Computed values

wurtzite gallium nitride, Fe$_{\mathrm{Ga}}$-Sc$_{\mathrm{Ga}}$ pair, charge +1, spin 2, about C1 symmetry, nucleus: Fe with 4 N at 1.87 to 1.94 Å, part of the defect and with the most spin
functional: PBEsol on HSE06 geometries
∫(ρ↑ − ρ↓) dV over the atom's Voronoi cell: 3.205 electrons